crystal	space group	case	functional	remark	energy of substitution [eV]
PbSe$_2$ (lead diselenide)	Pa$\bar{3}$	Te$_{Se}$, 1-in-16 replacement	HSE06	doubtful: it includes the strain energy of another functional's geometry	0.19
ordered ZrS$_{1.5}$Se$_{0.5}$	-	P$_{S}$ (site 1 of 3) in a sheet, 1-in-18 replacement	r2SCAN	doubtful	2.87
Nb$_5$Si$_3$ (pentaniobium trisilicide)	Fmmm	Pb$_{Nb}$ (4-fold site), 1-in-20 replacement	r2SCAN+rVV10	-	5.10
TiPdZn$_2$	F$\bar{4}$3m	Ag$_{Pd}$, 1-in-8 replacement	LDA	doubtful: it includes the strain energy of another functional's geometry	1.24
Pb2Sn4Se5Te	P3m1	Sb substituting for Sn (site 2 of 4), 1 in 12	r2SCAN	-	1.24
VPd2Ag	P4/mmm	Cu substituting for Pd, 1 in 16	rVV10	doubtful: it includes the strain energy of another functional's geometry	0.53
Ti3In	Pm-3n	Cd substituting for In, 1 in 8	PET-OMat-S (machine-learned potential)	-	0.60
Y$_6$ZnTe$_2$	P$\bar{6}$2m	S$_{Te}$, 1-in-6 replacement	r2SCAN+SOC	doubtful: it includes the strain energy of another functional's geometry	-0.02
La4GaSn3	Pmm2	Zn substituting for Ga, 1 in 4	PBEsol	-	0.79
ordered MoS$_{1.5}$Te$_{0.5}$	Pmm2	In$_{Mo}$ (site 4 of 4), 1-in-8 replacement	vdW-DF-C09	doubtful: it includes the strain energy of another functional's geometry	4.74
DyRh2Si2	I4/mmm	Zr substituting for Dy, 1 in 5	SevenNet-0 (machine-learned potential)	-	0.68
ordered Hf$_{0.8}$Zr$_{0.2}$SSe	Cm	Bi$_{Se}$ (site 5 of 5), 1-in-10 replacement	PET-MAD-S 1.6+D3(BJ) (machine-learned potential)	-	2.91
Ag$_2$CdSiS$_2$Se$_2$	C2	Ca$_{Ag}$, 1-in-8 replacement	optB88-vdW	doubtful: it includes the strain energy of another functional's geometry	-2.42
Sc2GaAlN4	Pm	Cd substituting for Ga, 1 in 4	r2SCAN	-	3.42
B2 CoFe	Pm$\bar{3}$m	Ir$_{Co}$, 1-in-16 replacement	PBEsol	-	0.34
LaMn$_4$Al$_8$	C2/m	Pb$_{Al}$ (10-fold site), 1-in-16 replacement	BEEF-vdW	not the ground state; doubtful: it includes the strain energy of another functional's geometry	1.81